Simulation summary

formula	space group	method	result
NaCuSnSe2	P4/nmm	HSEsol	volume 21.9 Å³/atom
KScBr4	P-1	r²SCAN	volume 33.3 Å³/atom
Nb3Bi2	R-3m	r²SCAN	volume 22.4 Å³/atom
ZrRh3B	Pm-3m	r²SCAN	magnetic moment 0.00 μB/atom